Task: estimate the HSE06 hybrid DFT result for S on C's site next to vanadium (V, which isn't a vacancy) on Si's site in 4H-SiC (P63mc) (4H polytype, charge +2, spin 1/2, on the quasi-cubic site of C and the quasi-cubic site of Si, about Cs symmetry, nucleus: Si with 4 C at 1.86 to 1.90 Å, 3.23 Å from the atom with the most spin, mean of 2 alike).
Answer: net spin on the atom (in its Voronoi cell) 0.003 electrons, net s spin on the atom (in its PAW sphere) 0.001 electrons and net p spin on the atom (in its PAW sphere) 0.001 electrons

Task: estimate the RPBE ΔSCF on r²SCAN+rVV10 geometries result for a surface Cu atom (bonded to 9 Cu, and to Co of the adsorbate; level with the adsorbate-free surface's top heavy atom; one of 2 alike) beside the adsorbed product of the step CoCp(CO)2 → Co(C5H5)(CO)* + CO* on bare Cu(111) (coverage 1.14 per nm²) (remark: its lab check passed, but had no case like this; not fully relaxed in its magnetic state; the product may have lower forms).
Answer: core-level Cu 2p3/2 binding energy (from the Fermi level, calibrated to one measured line) 932.56 eV and core-level Cu 2p3/2 binding-energy shift (relative to the substrate's own line) -0.25 eV

Task: estimate the PBEsol on r²SCAN+rVV10 geometries result for Ruddlesden-Popper-type Sr₅Ti₄O₁₃ with barium substituting for 1 of the strontium atoms in 2 formula units (stress-free, space group Amm2, the ideal Ruddlesden-Popper cell's axes a ≤ b) (remark: not checked against measurements; its symmetry isn't settled).
Answer: mean Born effective charge of Ti along a 7.18 e, mean Born effective charge of Ti along b 7.18 e, mean Born effective charge of Ti along c 6.40 e, mean Born effective charge of O along a -3.17 e, mean Born effective charge of O along b -3.17 e and mean Born effective charge of O along c -3.00 e

Q: What does PBEsol ΔSCF on r²SCAN geometries give for Sc on B's site in cubic BAs (F-43m) (charge 0, atom: As with 3 B at 2.10 Å and 1 Sc at 2.91 Å, 1.9 Å from the defect) (remark: such values missed their lab check; one k-point can split like atoms by about 0.3 eV)?
A: The core-level As 3d binding-energy shift (relative to the perfect crystal) is -0.83 eV.

Q: What does r²SCAN-D4/SMD//B3LYP-D4 give for the aqueous cleavage of the Si-O bond of Si(NH2)3-OSiH3 (a cluster model of silicon oxynitride) by HO2⁻ (keeping its O-O bond) (associative pathway, 3 additional explicit waters, etchant concentration 1 mol/L) (remark: this method missed its lab check; probably overstates the barrier, as another protonated group would leave first)?
A: The Gibbs energy barrier at 25 °C (largest rise from the reactants or any minimum reached first) is 67.1 kJ/mol and the log10 of the Eyring rate per bond in s⁻¹ (25 °C, 1 mol/L of etchant) is 1.0.

Q: What does r²SCAN+rVV10 give for Sn at the CSL interface of Ru(0001) with two graphene layers (substitutional solute, most open Ru site, 0.82 nm² of interface per solute atom, 13:16 commensurate surface cells, in-plane rotation 13.9°, graphene strained -1% and -1%) (remark: not checked against measurements; an idealized interface, with no sites tried inside the graphene)?
A: The segregation energy from a substitutional site in bulk Ru (negative if bound) is -1.57 eV.

Task: estimate the RPBE//rev-vdW-DF2 result for the reaction SiH3Cl* → SiH2Cl* + H* on Si-terminated TaSi2(10-12) precovered with 7.9 Br per nm² (1.53 nm² cell) (remark: the layer has a lower arrangement that the search missed; the surface itself rearranges; may include a further rebuilding of the surface; it binds differently on the clean surface).
Answer: energy of the transition state less that on the clean surface, both relative to the gas 2.11 eV

Q: What does HSE06 on r²SCAN+rVV10 geometries give for polar orthorhombic (Pca21) ZrO₂ with N on 3.12% of the anion sites and compensating vacancies on 1.56% of the O sites ((001) orientation, +2% equibiaxial strain, Zr₃₂O₆₁N₂ simulation cell, homogeneous P reversal via Pbcm, O traversing the metal-ion planes)?
A: The theoretical band gap (at the transition state) is 3.71 eV.

Q: What does HSE06 ΔSCF on r²SCAN+rVV10 geometries give for an N atom (in C12H33HfN4; bonded to 2 C and Hf, and to Hf of the surface) of reacted Hf(NEtMe)4 (turned into C12H33HfN4 (with H from the slab, on Hf and O)) on hydroxylated monoclinic HfO2(-111), with 2.3 terminal OH, 2.3 bridging OH and 2.3 H2O per nm² (coverage 0.76 per nm²) (remark: its lab check passed, but had no case like this; other products may be lower)?
A: The core-level N 1s binding energy (from the vacuum level of the adsorbate-free surface, calibrated to one measured line) is 402.70 eV.

Q: What does rev-vdW-DF2 give for the reaction Rh(acac)(cod)* → Rh(CH3C(O)CHC(CH2)O)(cod)* + H* on Rh(111) precovered with 23.5 B per nm² (1.57 nm² cell, acac: acetylacetonate, cod: 1,5-cyclooctadiene) (remark: this method missed its lab check on clean surfaces' barriers; the layer has a lower arrangement that the search missed; the surface itself rearranges; the search may have missed a lower arrangement of the layer)?
A: The energy of the transition state relative to the gas-phase reactant is -1.44 eV.

Q: What does r²SCAN+rVV10 give for a gain peak (mostly the antisymmetric deformation of CH3 bonded to N; the higher in wavenumber of 2 such) in the infrared difference spectrum (after less before, reacting groups only, field normal to the surface, 20 cm-1 line width) of the step Ti(NMe2)4 → Ti(NMe2)3* + NMe2* on Ru(0001), with a quarter layer of O in hcp hollows (2×2) (supercell cross-section 1.0 nm²) (remark: such values missed their lab check in r2SCAN+rVV10; the product may have lower forms)?
A: The harmonic wavenumber is 1497 cm-1.

Task: estimate the LAK on r²SCAN geometries result for Bi-doped GaSb (F-43m, 5.5×10²⁰ cm⁻³, 3.12% of Sb sites substituted) (periodic doping, neutral charge state, lattice vectors held at pristine r2SCAN+rVV10 values, SOC off) (remark: not checked against measurements).
Answer: band velocity relative to the undoped band's (corrected for the array's band folding, conduction band, at the level that one electron per dopant would reach) 1.01, spectral weight kept by the unfolded band (conduction band, at the level that one electron per dopant would reach) 99 %, share of the band on Bi (conduction band, at the level that one electron per dopant would reach) 1.8 % and share of the band on the replaced atom before doping (conduction band, at the level that one electron per dopant would reach) 1.6 %

Task: estimate the HSE06 ΔSCF on r²SCAN+rVV10 geometries result for a surface Si atom (bonded to H and 2 Si, and to Ni of the adsorbate; 0.3 Å above the adsorbate-free surface's top heavy atom) beside the adsorbed product of the step Si-H* + NiCp2 → Si-Ni(C5H5)* + CpH on H-covered Si(100)-p(2×1) with all dimers doubly occupied (one H per dimer Si) (adsorbate coverage of 0.85 per nm²) (remark: its lab check passed, but had no case like this; the product may have lower forms).
Answer: core-level Si 2p3/2 binding energy (from the vacuum level of the adsorbate-free surface, calibrated to one measured line) 104.27 eV and core-level Si 2p3/2 binding-energy shift (relative to the substrate's own line) 0.36 eV

Q: What does r2SCAN meta-GGA give for interstitially incorporated Co in amorphous Al₃O₃N (EF = (E_VBM + E_CBM)/2) (remark: not checked against measurements; a learned potential made the glass)?
A: The most stable charge state is 1 e.

Q: What does r²SCAN+rVV10 give for a bilayer of H-MoSeTe (Te-Mo-Se from the bottom) on H-MoSeTe (Se-Mo-Te from the bottom) in AbA BaB stacking (anion positions in capital letters, lowest atomic plane first) (remark: not checked against measurements)?
A: The interlayer spacing between the facing atomic planes is 3.587 Å, the interlayer shear mode of rigid layers is 17.6 cm-1 and the interlayer breathing mode of rigid layers is 26.4 cm-1.

Task: estimate the HSE06-D3//r²SCAN+rVV10 result for Ta(NtBu)(NEt2)3 adsorbed on Si0.5Ge0.5(100), with OH on each dimer's Si and H on its Ge, on alternate sides of the row (coverage 0.41 per nm², intact) (remark: not checked against measurements; one random arrangement of the alloy).
Answer: adsorption energy (negative if bound) -1.22 eV

Q: What does r²SCAN on HSE06 geometries give for Mg incorporated on the In sublattice complexed with Sn incorporated on the In sublattice (MgIn–SnIn) in cubic indium oxide (charge +1, spin 1/2, on the In site with 6 O at a mean 2.18 Å and the In site with 6 O at a mean 2.19 Å, about C1 symmetry, nucleus: O with 1 Mg at 2.09 Å and 3 In at 2.20 to 2.25 Å, 2.55 Å from the atom with the most spin) (remark: in a test radical the isotropic part was over 25% off the all-electron value)?
A: The isotropic ¹⁷O hyperfine coupling a is -38.1 MHz and the axial ¹⁷O hyperfine coupling b (A∥ = a + 2b) is -32.3 MHz.

Q: What does DD-PBE0 on HSE06 geometries give for F on N's site next to Zn on Ga's site in wurtzite GaN (P63mc) (charge 0, spin 1/2, about C1 symmetry) (remark: this charge is never the stable one)?
A: The net spin on all the F atoms is 0.13 electrons, the net spin on all the Ga atoms is 0.49 electrons, the net spin on all the N atoms is 0.35 electrons and the net spin on all the Zn atoms is 0.03 electrons.

Q: What does r²SCAN+rVV10 give for SiH2(NHtBu)2 adsorbed on a free monolayer of WSe2 (molecular adsorbate, areal density 0.66 nm⁻²) (remark: not checked against measurements)?
A: The adsorption energy (negative if bound) is -0.65 eV.

Task: estimate the ωB97X-D3(BJ) result for the transition state of the gas-phase protolysis BCl2F + HF → BClF2 + HCl (singlet path).
Answer: H-Cl distance (forming bond) 1.57 Å and H-Cl Mayer bond order (forming bond) 0.48

Task: estimate the DFT (PBEsol) result for Cr incorporated on the Sn sublattice (CrSn) in tetragonal rutile tin dioxide (charge-neutral, N↑ − N↓ = 2) (remark: sensitive to a small gap between the defect's levels).
Answer: stretching force constant between Cr and O (the 2 nearest O) 1.7 eV/Å² and stretching force constant between Cr and O (the 3rd to 6th nearest O) 3.2 eV/Å²

Q: What does HSE06 hybrid DFT give for a Si dangling bond (backed by three Si, a centre of the Pb family) with added F near the interface of HfO₂/SiO₂ on a Si(110) substrate (depth 0.9 Å in the Si, upper (110) face against SiO₂, interface 1) (remark: one site in one model; the site was built around H, so may be tight; a lower structure may be missing; not checked against measurements)?
A: The binding energy (positive if bound) relative to a free F atom (charge 0 before and after) is 4.91 eV, the binding energy (positive if bound) relative to a free F atom (Fermi level at the VBM of Si) is 4.59 eV, the binding energy (positive if bound) relative to a free F atom (Fermi level at mid-gap of Si) is 4.91 eV and the binding energy (positive if bound) relative to a free F atom (Fermi level at the CBM of Si) is 4.91 eV.

Task: estimate the LAK on r²SCAN geometries result for a Ga atom (neighbours O at 1.89, 1.93, 1.93 and 2.14 Å; H at 1.65 Å; nearest metal Ga at 2.89 Å; 1.65 Å from the defect) at an O vacancy holding one H (charge +1; as H on metal; the missing O was bonded to 1 In and 2 Ga; nearest metals Ga at 2.0 Å, In at 2.1 Å, Ga at 3.0 Å, Ga at 3.1 Å and Ga at 3.6 Å) in amorphous InGaO_x (In/Ga = 1/5) (remark: such values missed their lab check; a learned potential made the glass; the sign means little, as η is near 1).
Answer: quadrupole coupling C_Q of ⁷¹Ga 19.0 MHz and field-gradient asymmetry η 0.86

Q: What does DD-r²SCAN give for Re on Mg's site in MgO (Fm-3m) (net spin 2 μB at charge +3 and 3 μB at charge +2) (remark: the carrier changes its orbital on the way; such barriers missed their lab check, and real ones can be far lower)?
A: The Marcus capture barrier (hole capture at charge +2) is 0.06 eV.

Task: estimate the r²SCAN+rVV10 result for the reaction Ti-O + HCl → Ti-Cl + H-O of one molecule with one Ti-O bond in non-crystalline TiO₂ (product of attack at the Ti of one TiO6 unit, on a typical 2.03 Å bond whose leaving O was shared by 3 Ti at 107° and 118° to it) (remark: a learned potential made the glass; other bonds change too; the molecule splits at another bond first).
Answer: distance from the attacked Ti to the leaving O 3.04 Å, distance from the attacked Ti to the molecule's Cl 2.50 Å, distance from the molecule's Cl to the transferred H 3.27 Å and distance from the leaving O to the transferred H 0.99 Å

Q: What does r2SCAN meta-GGA give for a Ga atom (bonded to 5 O; to 4 O without the defect; 3.17 Å from the defect) at an O vacancy (charge +2; the missing O was bonded to 1 Ga and 2 Zn; nearest metals Zn at 2.1 Å, Ga at 2.1 Å, Zn at 2.9 Å, In at 2.9 Å and Ga at 3.1 Å) in amorphous InGaZnO₄ generated with a cooling rate of 3 K/ps (remark: such values missed their lab check; a learned potential made the glass; includes a lasting rearrangement of the glass)?
A: The quadrupole coupling C_Q of ⁷¹Ga is 19.2 MHz and the field-gradient asymmetry η is 0.19.

Q: What does LAK on r²SCAN geometries give for a Ga atom (bonded to 4 O at 1.82 to 1.92 Å) in amorphous Ga-Zn oxide (Ga:Zn = 5:1) (defect-free, quenched sample 5) (remark: such values missed their lab check; a learned potential made the glass)?
A: The quadrupole coupling C_Q of ⁷¹Ga is 19.1 MHz.

Task: estimate the HSE06 hybrid DFT result for Zn incorporated on the Hf sublattice (ZnHf) in ordered Hf₀.₅Zr₀.₅O₂ (Pc, monoclinic) (net magnetization 0 μB (q = 0), 1 μB (q = -1)) (remark: one charge is never the lowest (negative U); one vibration describes it poorly; from an extrapolated curve; such barriers missed their lab check, and real ones can be far lower).
Answer: classical capture barrier from the configuration-coordinate curves (electron capture at charge 0) 0.03 eV and Marcus capture barrier (electron capture at charge 0) 0.00 eV

Q: What does r2SCAN meta-GGA give for a Ga atom (with a share of the trapped electrons; neighbours O at 1.83, 1.91 and 1.97 Å; nearest metal Zn at 2.34 Å; 4.07 Å from the defect) at interstitial H (charge -1; as a hydroxyl; nearest metals Zn at 2.2 Å, Zn at 2.3 Å, Zn at 2.4 Å, Zn at 2.5 Å and Zn at 2.8 Å) in amorphous GaZnO_x (Ga/Zn = 1/1) (remark: a learned potential made the glass; metals trap two of the electrons; includes a lasting rearrangement of the glass)?
A: The gain of s electrons in the atom's sphere (relative to the same atom without the defect) is 0.13.

Q: What does RPBE//rev-vdW-DF2 give for NbCp adsorbed on Si-terminated NbSi2(10-12) precovered with 15.6 Si per nm² (cell cross-section 1.53 nm^2) (remark: the same calculation in rev-vdW-DF2 missed its lab check on clean surfaces; the layer is metastable)?
A: The formation energy (against Nb(s), CH4(g) and H2(g)) is 5.11 eV and the change in adsorption energy from the clean surface (positive if weaker) is 0.73 eV.

Task: estimate the LAK on r²SCAN geometries result for an In atom (bonded to 5 O; 2.94 Å from the defect) at interstitial H (charge -1; as H on metal; nearest metals Zn at 1.6 Å, Zn at 1.8 Å, Zn at 2.9 Å, In at 2.9 Å and In at 3.1 Å) in amorphous In-Zn oxide (In:Zn = 2:1) (remark: such values missed their lab check, which had only other elements; a learned potential made the glass; usually not the lowest form at this charge).
Answer: quadrupole coupling C_Q of ¹¹⁵In 134 MHz

Task: estimate the r²SCAN+rVV10 result for CHF₃/monolayer WS₂, freestanding (molecular adsorbate, areal density 0.72 nm⁻²).
Answer: shortest nonbonded distance from adsorbate H to surface S 3.09 Å, largest change in C-F bond length on adsorption -0.002 Å and largest change in C-H bond length on adsorption 0.001 Å